* CsRb2P (Fm-3m, no. 225): HSE06 calculated least direct gap 1.95 eV
* EuLu3Al4 (I4/mmm, no. 139): r2SCAN bulk modulus 63 GPa
* Rb3TiF6 (I4/mmm): r2SCAN+U density 3.60 g/cm³, energy above competing phases 23 meV/atom
* PdCrCl6 (C2, no. 5): HSE06 band gap by HSE06 1.60 eV
* MgAu2Sn3Bi3 (R3m, no. 160): r2SCAN energy above competing phases 73 meV/atom, states at Fermi level 0.30 per eV per atom
* SrAl2S4 (I-4, no. 82): HSEsol volume 24 Å³/atom
* Cs2AuBr (P4/mmm, no. 123): HSE06 calculated least direct gap 3.20 eV
* NiPdF4 (P-421m, no. 113): a study of an altermagnet's splitting in HSE06 (with r2SCAN's k-mesh correction) (remark: from a coarse k-mesh) mean altermagnetic splitting in HSE06 0.041 eV
* Ag4P2O7 (C2, no. 5): r2SCAN volume 14 Å³/atom
* β-SbO2: r2SCAN+rVV10 density 6.72 g/cm³, energy above competing phases -92 meV/atom, cohesive energy 4.40 eV/atom; vs experimental value: SbO2 (cervantite, Pna21): density = 6.64 g/cm³; SbO2 (phase not stated): cohesive energy = 4.1853 eV per atom (0 K)
* K3Na(NO3)4 (R-3): r2SCANh volume 15 Å³/atom
* TiVSi (P4/nmm, no. 129): r2SCAN formation energy -0.7 eV/atom
* Er11Au3 (P21/m, no. 11): a learned potential, on a structure that the potential relaxed and DFT didn't volume by a learned potential, on a structure that it relaxed and DFT didn't 26.31 Å³ per atom, formation energy by a learned potential, on a structure that it relaxed and DFT didn't -0.357 eV per atom, energy above rivals by a learned potential, on a structure that it relaxed and DFT didn't 44 meV per atom
* Rb2TiSiO5 (Cm, no. 8): r2SCAN volume 19 Å³/atom
* YRuO3 (Pnma): r2SCAN volume 11 Å³/atom
* NaMnZr2F11 (C2/m, no. 12): PBE formation energy -3.4 eV/atom
* ZrNbN3 (R-3): r2SCAN volume 12 Å³/atom
* MnSiF6 (R-3, no. 148): HSE06 band gap by HSE06 6.93 eV
* CaLaNiN2 (Cmcm, no. 63): r2SCAN bulk modulus 96 GPa
* Rh2VIn (Fm-3m, no. 225): PBE density 9.94 g/cm³, cohesive energy 5.05 eV/atom, states at Fermi level 1.71 per eV per atom
* Ta6GaSn (Pm-3, no. 200): PBE net magnetic moment 0.0 μB/atom
* Li2YAl (Cmcm): PBE density 2.62 g/cm³, energy above competing phases 92 meV/atom, cohesive energy 2.84 eV/atom, states at Fermi level 0.71 per eV per atom
* Hf4RuPt6Ga6 (Im-3m, no. 229): r2SCAN volume 16 Å³/atom
* K2Ga4O7 (P-31m): r2SCAN net magnetic moment 0.0 μB/atom